Simulation summary

1. CrUO4 (space group #14): DFT (r2SCAN) (remark: doubtful: it includes the strain energy of another functional's geometry) formation energy per atom -3.1 eV atom⁻¹
2. Sn6CuAu3Ni2 (space group #162): vdW-DF-cx density of states within about 0.4 eV of the Fermi energy 0.404 states/eV per atom
3. Rh26Zr (space group #225): HISS density of states within about 0.4 eV of the Fermi energy 0.815 states/eV per atom
4. Mg3Y3Ir2Au (space group P-62m): optB88-vdW (remark: doubtful: it includes the strain energy of another functional's geometry) formation energy per atom -0.7 eV atom⁻¹
5. SnBa2SiS6 (space group #5): HSE12+SOC calculated electronic band gap 3.4 eV
6. Ga2In2PAs3 (space group #6), Sn_As defect (site 6 of 6), 1 out of 12: DFT (r2SCAN) lattice constant a 7.238 Å, b-axis lattice constant 4.087 Å, cell parameter along the c axis 13.82 Å, average distance from the impurity site to the 4 nearest atoms 2.668 Å, per-atom volume change ΔV/V_0 1.486 %
7. Ti4C3O (space group #221): hybrid DFT (HSE06) (remark: doubtful: it includes the strain energy of another functional's geometry) formation energy per atom -1.5 eV atom⁻¹
8. GaCo4Se8 (space group #216), (001) face, 15.0-Å-thick slab: DFT-PBEsol vacuum work function 5.0 eV
9. Zn6AgPd2 (space group #189), (10-10) face, 12.8-Å-thick slab: DFT (r2SCAN) vacuum work function 4.6 eV
10. NaAgIn2Te4 (space group I-4), Cd substituting for Ag, 1 in 4: DFT (r2SCAN) calculated largest energy gap near the Fermi level 0.902 eV, calculated E_LUMO − E_HOMO 0.000 eV
11. Al2Ga2P3As (space group #156), neutral P_Al defect (next to 4 P), relative to the pure elements, supercell of 32 atoms: DFT (LDA) (remark: doubtful: it includes the strain energy of another functional's geometry) defect formation energy 2.6 eV
12. MoV, (001) film, thickness ≈ 12 Å, indexed as {100} in the underlying cubic cell, W substituted for the outermost Mo: DFT (LDA) vacuum work function 4.5 eV
13. Y3VPd12 (space group P4/mmm), neutral Y-on-Pd antisite (site 2 of 5), 32-atom cell: r²SCAN+rVV10 density of states within about 0.4 eV of the Fermi energy 0.416 states/eV per atom, DOS spin polarization near E_F 27.30 %, net μ_spin per cell 4.268 Bohr magnetons, highest spin moment of any atom 2.124 Bohr magnetons
14. AuNbHf (space group #129), Zr_Hf defect, 1 out of 8: r²SCAN-L density of states within about 0.4 eV of the Fermi energy 0.782 states/eV per atom
15. Cr4InAuS8 (space group #216): LAK highest spin moment of any atom 3.072 Bohr magnetons
16. Al4Ni2PtIr (space group #107), (100) face, 6.1-Å-thick slab: DFT (r2SCAN) surface energy 1.8 J m⁻²